PdAg4Au2 [Cmmm] by r²SCAN => interband ε2 (0.5 eV) 31, interband ε2 (0.75 eV) 28, interband ε2 (1 eV) 30, interband ε2 (1.25 eV) 16, interband ε2 (1.5 eV) 11, interband ε2 (2 eV) 8.3
Au4LaBa [P6/mmm] by r²SCAN => formation energy -0.9 eV per atom
Ni2Mg3Sc2 [Cmmm] by r²SCAN => electrons per atom (filled shells, Sc 3d) 2.0, band centre from the Fermi level (filled shells, Sc 3d) -1.97 eV, electrons per atom (filled shells, Ni 3d) 8.9, band centre from the Fermi level (filled shells, Ni 3d) -2.07 eV
Ga2Sr6N [P21/c] by r²SCAN (remark: metallic, and in good metals electrons carry most of the heat) => bulk over shear modulus 1.48, longitudinal sound speed 3.30 km/s, transverse sound speed 1.96 km/s, mean sound speed 2.17 km/s, Debye temperature 200 K, minimum lattice thermal conductivity 0.38 W/(m K)
RuNbBaAs2 [I-4m2] by r²SCAN => field gradient Vzz (As) 9.14 ×10²¹ V/m², field gradient's asymmetry (As) 0.32, quadrupole coupling size (As) 68.7 MHz, highest NQR line (As) 35.0 MHz
Ir2Si [Fm-3m] by r²SCAN => plasma frequency 9.12 eV, rms Fermi velocity 7.74 ×10⁵ m/s, resistivity times mean free path 5.19 ×10⁻¹⁶ Ω m²
LaLi2AtO6 [R-3] by r²SCAN => quadrupole coupling size (O) 8.84 MHz, highest NQR line (O) 2.65 MHz
NbRbCs2Br8 [P2/m] by r2SCAN+rVV10 => nearest neighbours (Nb–Br) 2.50 Å, nearest neighbours (Cs–Br) 3.40 Å, nearest neighbours (Rb–Br) 3.56 Å
Ac2HgS4 [C2/m] by r2SCAN+rVV10 => mean Bader charge (Hg) 0.51 e, mean Bader charge (Ac) 2.11 e, mean Bader charge (S) -1.18 e
CuAgCl6 [P-1] by HSE06 => theoretical least direct gap 1.67 eV
Cs4RuO4 [C2/m] by r2SCAN+rVV10 => nearest neighbours (Ru–O) 1.89 Å, nearest neighbours (Cs–O) 2.87 Å
La6PdIn2 [P-62m] by r²SCAN => nearest neighbours (La–Pd) 3.00 Å, nearest neighbours (La–In) 3.43 Å
Ca3P3N7 [P2/c] by r²SCAN => elastic constant (C46) -16.4 GPa
Al12Pt6Ca [R-3m] by r²SCAN => unscreened plasma energy of free electrons 1.86 eV, least unscreened plasma energy over polarisations 1.76 eV, lowest plasmon 17.44 eV, sunlight absorbed by an opaque piece 46 %, daylight through a 10 nm film 17 %, width of hyperbolic range 0.00 eV
ZnAg3Y2 [Pmm2] by r²SCAN => interband ε2 (0.5 eV) 108, interband ε2 (0.75 eV) 59, interband ε2 (1 eV) 33, interband ε2 (1.25 eV) 23, interband ε2 (1.5 eV) 18, interband ε2 (2 eV) 10
CsBaSiO3(OH) [P21] by r²SCAN => electron effective mass 0.51 electron masses
Ga3AsTeSe2 [Cm] by r2SCAN+rVV10 => elastic constant (C46) 5.4 GPa
InAg4P10 [R3m] by r²SCAN => shear modulus 27.7 GPa, Young's modulus 73.1 GPa, Poisson ratio 0.32, density 4.69 g/cm³, hydrostatic bulk modulus 67.9 GPa, universal anisotropy index 1.2
CsCu2F4 [I41/a] by r²SCAN => site moments (Cu) 0.41 μB, site moments (F) 0.05 μB
Ni2MnV [P4/mmm] by r²SCAN => states at the Fermi level per eV per atom of its element (V 3d) 0.68, states at the Fermi level per eV per atom of its element (Mn 3d) 0.18, states at the Fermi level per eV per atom of its element (Ni 3d) 0.26
L12 Pd3Pt [Pm-3m] by r²SCAN => mean Bader basin volume (Pd) 14.4 Å³, mean Bader basin volume (Pt) 16.9 Å³
C10H18CuN6S2 [P-1] by r2SCAN+rVV10 => theoretical band gap 1.1 eV
Ba2Mg2Zn15 [R-3m] by r²SCAN => volume 18 Å³ per atom
PdCa2Sr [Cmcm] by r²SCAN => interband ε2 (3 eV) 3.6, interband ε2 (5 eV) 2.7
AuRh5Sc2B2 [P4/mbm] by r²SCAN => states at Fermi level with spin-orbit coupling 0.47 per eV per atom
ReLuSr2O6 [P21/c] by r²SCAN => volume 14 Å³ per atom
Al3Pd4MgLa2 [P-4m2] by r²SCAN => electrons per atom (filled shells, La 5d) 2.1, band centre from the Fermi level (filled shells, La 5d) -2.28 eV, electrons per atom (filled shells, La 4f) 0.1, band centre from the Fermi level (filled shells, La 4f) -1.94 eV, electrons per atom (filled shells, Pd 4d) 9.4, band centre from the Fermi level (filled shells, Pd 4d) -3.57 eV
V2USe6 [C2/m] by r2SCAN+rVV10 => states at the Fermi level per eV per atom of its element (U 6d) 0.066, states at the Fermi level per eV per atom of its element (U 5f) 0.45, states at the Fermi level per eV per atom of its element (V 3d) 1.82, states at the Fermi level per eV per atom of its element (Se 4p) 0.13
RbBrCl6 [C2/m] by r2SCAN+rVV10 shifted to the HSE06 gap => onset of direct absorption at 1 per μm 3.18 eV, theoretical onset above band gap 0.01 eV, onset of direct absorption at 10 per μm 3.27 eV, direct absorption at 589 nm 0.00 per μm, efficiency of an ideal solar cell 0.5 μm thick by direct absorption 2.9 %
AuPS2 [Cm] by r2SCAN + SOC => valence spin splitting 0.00 meV, valence spin splitting coefficient α 0.11 eV Å, conduction spin splitting 90 meV
MoV4Ta [F-43m] by r²SCAN => volume 15 Å³ per atom
Sr2Rh2CuGe3 [Amm2] by r²SCAN => formation energy -0.7 eV per atom